DFT results

At the HSEsol level, a 2D sheet of Bi2SeTe2 shows a calculated band gap Eg of 1.5 eV.
According to GGA-PBEsol, PtRuNi2Si2Ge2 (Pm) (1 + 1 superlattice) has an E_form of -0.5 eV per atom.
According to DFT-LDA, WSiGe (Cmme) (2 + 2 superlattice) has an E_form of -0.2 eV per atom.
At the DFT-LDA level, Mo2As2O (R-3m) shows a density of states within about 0.4 eV of the Fermi energy of 0.684 states/eV per atom.
According to DFT-LDA, GaAs (gallium arsenide) has a calculated Vickers hardness (empirical relation) of 6.710 GPa, a polycrystalline P-wave velocity of 5.014 km s⁻¹, a polycrystalline shear wave velocity of 2.874 km s⁻¹ and a θD^el of 337.6 K. When it is measured, the microindentation hardness is 721 kgf/mm², the longitudinal speed of sound is 5.15 km/s (acoustic velocity for backward Brillouin scattering), the transverse speed of sound is 3.35 km/s (single crystal, 300 K, piezoelectrically active shear mode) and the Debye temperature is 346 K (zincblende, from elastic constants).
According to PBE+D3(BJ), a 2D sheet of TiSe2 (titanium diselenide) (two layers, parallel, Se over a deeper Se) has a unit-cell edge length a of 3.477 angstrom, a mean nearest-neighbour distance of 2.543 angstrom, a thickness excluding van der Waals radii of 9.075 angstrom and a distance between the centres of the two layers of 5.938 angstrom.
At the rev-vdW-DF2 level, a 2D sheet of GeSb2S4 (two layers, parallel, S over S) shows a unit-cell edge length a of 3.844 angstrom, a mean nearest-neighbour distance of 2.656 angstrom, a thickness excluding van der Waals radii of 23.60 angstrom and a distance between the centres of the two layers of 13.56 angstrom.
At the GGA-PBEsol level, AlScBi2O6 (R3) (1 + 1 superlattice) shows a max. Γ phonon freq. (computed cell) of 692.8 cm^-1.
According to r2SCAN+D3(BJ), a sheet of Bi2Se2Te has an E_form of -0.3 eV per atom.
According to PBE+D3(BJ), a 2D sheet of SnSiCS (two layers, turned 180°, Sn over S) (remark: doubtful) has an E_vac − E_CBM of 3.5 eV.
At the PBEsol+D3 level, a 2D sheet of GaInSSe shows an E_form of -0.5 eV per atom.
At the GGA-PBEsol level, CoIr (P-6m2) (1 + 1 superlattice) (remark: not the ground state; doubtful) shows an isotropically averaged Drude plasma energy of 6.421 eV, a bare c-axis plasma frequency ωp,c of 6.640 eV and a ρ × λ parallel to the c axis of 3.802 10⁻¹⁶ Ω m².